DFT results

Compound	Space group	Method	Remark	CoTeBr–CrTeBr mixing energy (C2/m endmembers as reference) [meV per atom]
CrCoTe2Br2	P-1, #2	HISS	doubtful: it includes the strain energy of another functional's geometry	-27.95